PbHgCdF₆ (space group P3̄1c) by r2SCAN shifted to the HSE06 gap -> threshold energy for direct absorption of 1 per micrometer 4.42 eV, calculated absorption onset energy minus bandgap 0.55 eV, threshold energy for direct absorption of 10 per micrometer 4.55 eV, optical absorption coefficient for vertical transitions at a wavelength of 589 nm 0.00 per μm, ideal solar conversion efficiency of a 0.5 micron thick PV cell without phonon-assisted absorption 0.0 %
Ca₃In₂Br₈ (space group C2/m) by r2SCAN+rVV10 shifted to the HSE06 gap -> threshold energy for direct absorption of 1 per micrometer 4.29 eV, calculated absorption onset energy minus bandgap 0.06 eV, threshold energy for direct absorption of 10 per micrometer 4.45 eV, optical absorption coefficient for vertical transitions at a wavelength of 589 nm 0.00 per μm, ideal solar conversion efficiency of a 0.5 micron thick PV cell without phonon-assisted absorption 0.0 %
C₁₇H₁₃BrClNO (space group P1̄) by r2SCAN+rVV10 shifted to the HSE06 gap -> threshold energy for direct absorption of 1 per micrometer 3.65 eV, calculated absorption onset energy minus bandgap 0.12 eV, threshold energy for direct absorption of 10 per micrometer 3.68 eV, optical absorption coefficient for vertical transitions at a wavelength of 589 nm 0.00 per μm, ideal solar conversion efficiency of a 0.5 micron thick PV cell without phonon-assisted absorption 0.7 %
Li₄GaOsO₆ (space group C2) by r2SCAN shifted to the HSE06 gap -> threshold energy for direct absorption of 1 per micrometer 2.84 eV, calculated absorption onset energy minus bandgap 0.10 eV, threshold energy for direct absorption of 10 per micrometer 3.02 eV, optical absorption coefficient for vertical transitions at a wavelength of 589 nm 0.00 per μm, ideal solar conversion efficiency of a 0.5 micron thick PV cell without phonon-assisted absorption 5.9 %
Bi₂MgZrO₆ (space group R3) by r2SCAN shifted to the HSE06 gap+SOC -> threshold energy for direct absorption of 1 per micrometer 3.87 eV, calculated absorption onset energy minus bandgap 0.06 eV, threshold energy for direct absorption of 10 per micrometer 3.95 eV, optical absorption coefficient for vertical transitions at a wavelength of 589 nm 0.00 per μm, ideal solar conversion efficiency of a 0.5 micron thick PV cell without phonon-assisted absorption 0.1 %
Ba2CoMnAl2F14 (space group C2/c) by r2SCAN+U shifted to the HSE06 gap -> threshold energy for direct absorption of 1 per micrometer 5.53 eV, calculated absorption onset energy minus bandgap 0.32 eV, threshold energy for direct absorption of 10 per micrometer 9.15 eV, optical absorption coefficient for vertical transitions at a wavelength of 589 nm 0.00 per μm, ideal solar conversion efficiency of a 0.5 micron thick PV cell without phonon-assisted absorption 0.0 %
C₁₀H₈CdCl₂N₂ (space group C2/c) by r2SCAN+rVV10 shifted to the HSE06 gap -> threshold energy for direct absorption of 1 per micrometer 3.86 eV, calculated absorption onset energy minus bandgap 0.12 eV, threshold energy for direct absorption of 10 per micrometer 3.94 eV, optical absorption coefficient for vertical transitions at a wavelength of 589 nm 0.00 per μm, ideal solar conversion efficiency of a 0.5 micron thick PV cell without phonon-assisted absorption 0.2 %
Ca2Ti2O5Br2 (space group I4/mmm) by r2SCAN+rVV10 shifted to the HSE06 gap -> threshold energy for direct absorption of 1 per micrometer 3.97 eV, calculated absorption onset energy minus bandgap 0.28 eV, threshold energy for direct absorption of 10 per micrometer 4.49 eV, optical absorption coefficient for vertical transitions at a wavelength of 589 nm 0.00 per μm, ideal solar conversion efficiency of a 0.5 micron thick PV cell without phonon-assisted absorption 0.2 %
strontium orthogermanate (space group Ama2) by r2SCAN shifted to the HSE06 gap -> threshold energy for direct absorption of 1 per micrometer 5.16 eV, calculated absorption onset energy minus bandgap 0.19 eV, threshold energy for direct absorption of 10 per micrometer 6.25 eV, optical absorption coefficient for vertical transitions at a wavelength of 589 nm 0.00 per μm, ideal solar conversion efficiency of a 0.5 micron thick PV cell without phonon-assisted absorption 0.0 %
dipotassium imidodisulfate (space group C2/c) by r2SCAN shifted to the HSE06 gap -> threshold energy for direct absorption of 1 per micrometer 8.46 eV, calculated absorption onset energy minus bandgap 1.30 eV, threshold energy for direct absorption of 10 per micrometer 8.95 eV, optical absorption coefficient for vertical transitions at a wavelength of 589 nm 0.00 per μm, ideal solar conversion efficiency of a 0.5 micron thick PV cell without phonon-assisted absorption 0.0 %
TlSmSnBr₆ (space group P312) by r2SCAN+rVV10 shifted to the HSE06 gap (remark: 4f levels left out) -> threshold energy for direct absorption of 1 per micrometer 4.03 eV, calculated absorption onset energy minus bandgap 0.13 eV, threshold energy for direct absorption of 10 per micrometer 4.04 eV, optical absorption coefficient for vertical transitions at a wavelength of 589 nm 0.00 per μm, ideal solar conversion efficiency of a 0.5 micron thick PV cell without phonon-assisted absorption 0.0 %
Gd(SeO4)Cl (space group C2/m) by r2SCAN shifted to the HSE06 gap -> threshold energy for direct absorption of 1 per micrometer 4.98 eV, calculated absorption onset energy minus bandgap 0.36 eV, threshold energy for direct absorption of 10 per micrometer 5.97 eV, optical absorption coefficient for vertical transitions at a wavelength of 589 nm 0.00 per μm, ideal solar conversion efficiency of a 0.5 micron thick PV cell without phonon-assisted absorption 0.0 %
CeGdH₂Br₄ (space group P6̄m2) by r2SCAN+rVV10 shifted to the HSE06 gap -> threshold energy for direct absorption of 1 per micrometer 3.87 eV, calculated absorption onset energy minus bandgap 0.00 eV, threshold energy for direct absorption of 10 per micrometer 6.73 eV, optical absorption coefficient for vertical transitions at a wavelength of 589 nm 0.00 per μm, ideal solar conversion efficiency of a 0.5 micron thick PV cell without phonon-assisted absorption 0.1 %
C13H13BrN2O3 (space group P-1) by r2SCAN+rVV10 shifted to the HSE06 gap -> threshold energy for direct absorption of 1 per micrometer 5.09 eV, calculated absorption onset energy minus bandgap 0.03 eV, threshold energy for direct absorption of 10 per micrometer 5.17 eV, optical absorption coefficient for vertical transitions at a wavelength of 589 nm 0.00 per μm, ideal solar conversion efficiency of a 0.5 micron thick PV cell without phonon-assisted absorption 0.0 %
Rb₂CoS₂ (space group Ibam) by r2SCAN+rVV10 shifted to the HSE06 gap -> threshold energy for direct absorption of 1 per micrometer 3.75 eV, calculated absorption onset energy minus bandgap 0.01 eV, threshold energy for direct absorption of 10 per micrometer 3.75 eV, optical absorption coefficient for vertical transitions at a wavelength of 589 nm 0.00 per μm, ideal solar conversion efficiency of a 0.5 micron thick PV cell without phonon-assisted absorption 0.4 %
C₈H₁₅ClN₂O (space group P1̄) by r2SCAN+rVV10 shifted to the HSE06 gap -> threshold energy for direct absorption of 1 per micrometer 5.55 eV, calculated absorption onset energy minus bandgap 0.19 eV, threshold energy for direct absorption of 10 per micrometer 5.84 eV, optical absorption coefficient for vertical transitions at a wavelength of 589 nm 0.00 per μm, ideal solar conversion efficiency of a 0.5 micron thick PV cell without phonon-assisted absorption 0.0 %
Na₂YBiS₄ (space group P2/m) by r2SCAN shifted to the HSE06 gap -> threshold energy for direct absorption of 1 per micrometer 3.05 eV, calculated absorption onset energy minus bandgap 0.33 eV, threshold energy for direct absorption of 10 per micrometer 3.60 eV, optical absorption coefficient for vertical transitions at a wavelength of 589 nm 0.00 per μm, ideal solar conversion efficiency of a 0.5 micron thick PV cell without phonon-assisted absorption 3.9 %
CaV₂O₅ (space group Cmcm) by r2SCAN+U shifted to the HSE06 gap -> threshold energy for direct absorption of 1 per micrometer 3.58 eV, calculated absorption onset energy minus bandgap 0.02 eV, threshold energy for direct absorption of 10 per micrometer 4.16 eV, optical absorption coefficient for vertical transitions at a wavelength of 589 nm 0.00 per μm, ideal solar conversion efficiency of a 0.5 micron thick PV cell without phonon-assisted absorption 0.8 %
C₁₆H₁₀CdCl₂N₁₀S₂ (space group P1̄) by r2SCAN+rVV10 shifted to the HSE06 gap -> threshold energy for direct absorption of 1 per micrometer 4.39 eV, calculated absorption onset energy minus bandgap 0.66 eV, threshold energy for direct absorption of 10 per micrometer 4.52 eV, optical absorption coefficient for vertical transitions at a wavelength of 589 nm 0.00 per μm, ideal solar conversion efficiency of a 0.5 micron thick PV cell without phonon-assisted absorption 0.1 %
TlLaSiSe₄ (space group P2₁) by r2SCAN+rVV10 shifted to the HSE06 gap -> threshold energy for direct absorption of 1 per micrometer 3.06 eV, calculated absorption onset energy minus bandgap 0.30 eV, threshold energy for direct absorption of 10 per micrometer 3.56 eV, optical absorption coefficient for vertical transitions at a wavelength of 589 nm 0.00 per μm, ideal solar conversion efficiency of a 0.5 micron thick PV cell without phonon-assisted absorption 3.9 %
La₂NiPtO₆ (space group C2/m) by r2SCAN+U shifted to the HSE06 gap -> threshold energy for direct absorption of 1 per micrometer 3.76 eV, calculated absorption onset energy minus bandgap 0.30 eV, threshold energy for direct absorption of 10 per micrometer 3.97 eV, optical absorption coefficient for vertical transitions at a wavelength of 589 nm 0.00 per μm, ideal solar conversion efficiency of a 0.5 micron thick PV cell without phonon-assisted absorption 0.4 %
C₁₀H₃₀N₄NiO₆ (space group P1̄) by r2SCAN+rVV10 shifted to the HSE06 gap -> threshold energy for direct absorption of 1 per micrometer 5.15 eV, calculated absorption onset energy minus bandgap 0.04 eV, threshold energy for direct absorption of 10 per micrometer 6.95 eV, optical absorption coefficient for vertical transitions at a wavelength of 589 nm 0.00 per μm, ideal solar conversion efficiency of a 0.5 micron thick PV cell without phonon-assisted absorption 0.0 %
C₂₄H₂₂O₁₂P₄Rb₂ (space group P1̄) by r2SCAN+rVV10 shifted to the HSE06 gap -> threshold energy for direct absorption of 1 per micrometer 3.90 eV, calculated absorption onset energy minus bandgap 0.02 eV, threshold energy for direct absorption of 10 per micrometer 3.98 eV, optical absorption coefficient for vertical transitions at a wavelength of 589 nm 0.00 per μm, ideal solar conversion efficiency of a 0.5 micron thick PV cell without phonon-assisted absorption 0.1 %
NaLi2NpO4 (space group Cm) by r2SCAN shifted to the HSE06 gap -> threshold energy for direct absorption of 1 per micrometer 3.61 eV, calculated absorption onset energy minus bandgap 0.48 eV, threshold energy for direct absorption of 10 per micrometer 5.26 eV, optical absorption coefficient for vertical transitions at a wavelength of 589 nm 0.00 per μm, ideal solar conversion efficiency of a 0.5 micron thick PV cell without phonon-assisted absorption 0.8 %
C₅H₁₂N₈O₈ (space group I4̄) by r2SCAN+rVV10 shifted to the HSE06 gap -> threshold energy for direct absorption of 1 per micrometer 5.32 eV, calculated absorption onset energy minus bandgap 0.18 eV, threshold energy for direct absorption of 10 per micrometer 5.32 eV, optical absorption coefficient for vertical transitions at a wavelength of 589 nm 0.00 per μm, ideal solar conversion efficiency of a 0.5 micron thick PV cell without phonon-assisted absorption 0.0 %
Mn3TiO8 (space group R-3m) by r2SCAN+U+rVV10 shifted to the HSE06 gap -> threshold energy for direct absorption of 1 per micrometer 3.48 eV, calculated absorption onset energy minus bandgap 0.25 eV, threshold energy for direct absorption of 10 per micrometer 3.69 eV, optical absorption coefficient for vertical transitions at a wavelength of 589 nm 0.00 per μm, ideal solar conversion efficiency of a 0.5 micron thick PV cell without phonon-assisted absorption 1.5 %
K₂Cu₃Zn(PO₄)₃F (space group P2₁/m) by r2SCAN shifted to the HSE06 gap -> threshold energy for direct absorption of 1 per micrometer 4.07 eV, calculated absorption onset energy minus bandgap 0.03 eV, threshold energy for direct absorption of 10 per micrometer 4.17 eV, optical absorption coefficient for vertical transitions at a wavelength of 589 nm 0.00 per μm, ideal solar conversion efficiency of a 0.5 micron thick PV cell without phonon-assisted absorption 0.0 %
BaSr₂CdBr₈ (space group P2/m) by r2SCAN+rVV10 shifted to the HSE06 gap -> threshold energy for direct absorption of 1 per micrometer 4.56 eV, calculated absorption onset energy minus bandgap 0.16 eV, threshold energy for direct absorption of 10 per micrometer 5.18 eV, optical absorption coefficient for vertical transitions at a wavelength of 589 nm 0.00 per μm, ideal solar conversion efficiency of a 0.5 micron thick PV cell without phonon-assisted absorption 0.0 %
Sr2CuO2I (space group R-3m) by r2SCAN shifted to the HSE06 gap -> threshold energy for direct absorption of 1 per micrometer 4.22 eV, calculated absorption onset energy minus bandgap 0.15 eV, threshold energy for direct absorption of 10 per micrometer 4.67 eV, optical absorption coefficient for vertical transitions at a wavelength of 589 nm 0.00 per μm, ideal solar conversion efficiency of a 0.5 micron thick PV cell without phonon-assisted absorption 0.0 %
Mn₂InO₅ (space group Pbam) by r2SCAN+U shifted to the HSE06 gap -> threshold energy for direct absorption of 1 per micrometer 3.45 eV, calculated absorption onset energy minus bandgap 0.62 eV, threshold energy for direct absorption of 10 per micrometer 3.92 eV, optical absorption coefficient for vertical transitions at a wavelength of 589 nm 0.00 per μm, ideal solar conversion efficiency of a 0.5 micron thick PV cell without phonon-assisted absorption 2.2 %
Na₂TlCl₃ (space group Pmc2₁) by r2SCAN+rVV10 shifted to the HSE06 gap -> threshold energy for direct absorption of 1 per micrometer 4.56 eV, calculated absorption onset energy minus bandgap 0.46 eV, threshold energy for direct absorption of 10 per micrometer 4.89 eV, optical absorption coefficient for vertical transitions at a wavelength of 589 nm 0.00 per μm, ideal solar conversion efficiency of a 0.5 micron thick PV cell without phonon-assisted absorption 0.0 %
Cs₃KW₂S₈ (space group P3̄m1) by r2SCAN+rVV10 shifted to the HSE06 gap -> threshold energy for direct absorption of 1 per micrometer 3.20 eV, calculated absorption onset energy minus bandgap 0.18 eV, threshold energy for direct absorption of 10 per micrometer 3.26 eV, optical absorption coefficient for vertical transitions at a wavelength of 589 nm 0.00 per μm, ideal solar conversion efficiency of a 0.5 micron thick PV cell without phonon-assisted absorption 2.8 %